optB88-vdW//rev-vdW-DF2 gives NiCp(NO) adsorbed on Si-terminated NiSi2(111) precovered with 7.8 Cl per nm² (1.15 nm² cell) (remark: the same calculation in rev-vdW-DF2 missed its lab check on clean surfaces; an adsorbed state may be short-lived; it binds differently on the clean surface) a change in E_ads with respect to the pristine surface (positive = less strongly bound) of 1.26 eV.
RPBE//rev-vdW-DF2 gives CH3* on acac-precovered CoSi(100) (mixed Co–Si termination, 2.6 acac ligands/nm²) (1.56 nm² cell, acac: acetylacetonate) (remark: the same calculation in rev-vdW-DF2 missed its lab check on clean surfaces; the clean surface's cell may differ in width) a change in E_ads with respect to the pristine surface (positive = less strongly bound) of 0.93 eV.
optB88-vdW//rev-vdW-DF2 gives COOH on acac-precovered Mo(110) (2.3 acac/nm²) (1.75 nm² cell, acac: acetylacetonate) (remark: the same calculation in rev-vdW-DF2 missed its lab check on clean surfaces; the layer has a lower arrangement that the search missed; the clean surface's cell may differ in width) a change in E_ads with respect to the pristine surface (positive = less strongly bound) of 0.42 eV.
RPBE//rev-vdW-DF2 gives AlH(CH3)2 adsorbed on Al-terminated Al3Ta(110) precovered with 8.6 CH3 per nm² (1.4 nm² cell) (remark: the same calculation in rev-vdW-DF2 missed its lab check on clean surfaces; an adsorbed state may be short-lived; the layer has a lower arrangement that the search missed; it binds differently on the clean surface) a change in E_ads with respect to the pristine surface (positive = less strongly bound) of 1.04 eV.
optB88-vdW//rev-vdW-DF2 gives Al(dmap)(CH3) adsorbed on Al-terminated θ-CuAl2(001) precovered with 3.3 dmap per nm² (1.83 nm² cell, dmap: 1-dimethylamino-2-propoxide) (remark: the same calculation in rev-vdW-DF2 missed its lab check on clean surfaces; the clean surface's cell may differ in width; it binds differently on the clean surface) a change in E_ads with respect to the pristine surface (positive = less strongly bound) of 2.31 eV.
rev-vdW-DF2 gives BH2 adsorbed on an Ir(111) slab already carrying 2.5 Me-amd per nm² (1.61 nm² cell, Me-amd: N,N'-dimethylacetamidinate) (remark: this method missed its lab check on clean surfaces; the clean surface's cell may differ in width) a change in E_ads with respect to the pristine surface (positive = less strongly bound) of 0.17 eV.
rev-vdW-DF2 predicts that CoCl2 on Al/Co-terminated CoAl(110) with 3.3 preadsorbed CH3CH(CH2)CH3 per nm² (slab cell with a surface area of 0.91 nm²) (remark: this method missed its lab check on clean surfaces; it may split as it lands) has a change in E_ads with respect to the pristine surface (positive = less strongly bound) of 0.04 eV.
r²SCAN+rVV10//rev-vdW-DF2 predicts that CH3CHOH adsorbed on a Ru(0001) slab already carrying 3.1 Me-amd per nm² (1.59 nm² cell, Me-amd: N,N'-dimethylacetamidinate) (remark: the same calculation in rev-vdW-DF2 missed its lab check on clean surfaces; the clean surface's cell may differ in width) has a change in E_ads with respect to the pristine surface (positive = less strongly bound) of 0.95 eV.
optB88-vdW//rev-vdW-DF2 gives SiH3 adsorption on NiSi(111) terminated by both Ni and Si, bearing 1.9 preadsorbed ethylcyclopentadienyl ligands per nm² (slab cell with a surface area of 1.54 nm²) (remark: the same calculation in rev-vdW-DF2 missed its lab check on clean surfaces; the clean surface's cell may differ in width) a change in E_ads with respect to the pristine surface (positive = less strongly bound) of -0.03 eV.
optB88-vdW//rev-vdW-DF2 gives SiH3SiHSiH3* on Si-terminated CoSi2(111) precovered by PF3* at 1.8 nm⁻² (slab cell with a surface area of 1.12 nm²) (remark: the same calculation in rev-vdW-DF2 missed its lab check on clean surfaces; an adsorbed state may be short-lived; a bond is so stretched that an adsorbate may be little more than its pieces) a change in E_ads with respect to the pristine surface (positive = less strongly bound) of 0.21 eV.
r²SCAN+rVV10//rev-vdW-DF2 gives adsorbed Ti(C6H6)2 on the Si-terminated (111) surface of C54-phase TiSi2 at a CH3 precoverage of 7.7 nm⁻² (slab cell with a surface area of 1.82 nm²) (remark: the same calculation in rev-vdW-DF2 missed its lab check on clean surfaces; the surface itself rearranges; it binds differently on the clean surface) a change in E_ads with respect to the pristine surface (positive = less strongly bound) of 0.56 eV.
RPBE//rev-vdW-DF2 gives AlI3 on the Al/Sc-terminated (111) surface of Al3Sc at an initial Br coverage of 7.7 atoms nm⁻² (slab cell with a surface area of 1.16 nm²) (remark: the same calculation in rev-vdW-DF2 missed its lab check on clean surfaces; it binds differently on the clean surface) a change in E_ads with respect to the pristine surface (positive = less strongly bound) of 1.52 eV.
optB88-vdW//rev-vdW-DF2 predicts that O2 adsorbed on Rh(111) precovered with 9.9 CO per nm² (1.01 nm² cell) (remark: the same calculation in rev-vdW-DF2 missed its lab check on clean surfaces; an adsorbed state may be short-lived) has a change in E_ads with respect to the pristine surface (positive = less strongly bound) of 0.63 eV.
RPBE//rev-vdW-DF2 gives WOF4 adsorbed on Si-terminated tetragonal WSi2(112) precovered with 5.6 I per nm² (1.24 nm² cell) (remark: the same calculation in rev-vdW-DF2 missed its lab check on clean surfaces; the surface itself rearranges; the layer has a lower arrangement that the search missed; may include a further rebuilding of the surface; it binds differently on the clean surface) a change in E_ads with respect to the pristine surface (positive = less strongly bound) of 0.27 eV.
optB88-vdW//rev-vdW-DF2 gives HCN adsorbed on Si-terminated NbSi2(10-12) precovered with 3.9 Si per nm² (1.53 nm² cell) (remark: the same calculation in rev-vdW-DF2 missed its lab check on clean surfaces; the search may have missed a lower arrangement of the layer; the clean surface was searched harder than the layer) a change in E_ads with respect to the pristine surface (positive = less strongly bound) of 0.52 eV.
rev-vdW-DF2 gives SiH4 adsorbed on Si-terminated IrSi(011) (axes b < a < c) precovered with 4.4 PF3 per nm² (slab cell with a surface area of 1.57 nm²) (remark: this method missed its lab check on clean surfaces; an adsorbed state may be short-lived) a change in E_ads with respect to the pristine surface (positive = less strongly bound) of -0.01 eV.